First-principles data

Pb2HfRuO6 (C2/m) | DFT-LDA (remark: doubtful: it includes the strain energy of another functional's geometry) | formation energy from the elements: -2.02 eV per atom
Hf3TiAl2C2 (P3m1) | r²SCAN | formation energy from the elements: -0.80 eV per atom